DFT results

Within r2SCAN+U, Cs2LiNpCl6 (space group Fm-3m, cubic) is found to have a Li–Cl nearest-neighbor distance of 2.60 Å, a Np–Cl nearest-neighbor distance of 2.74 Å and a Cs–Cl nearest-neighbor distance of 3.77 Å.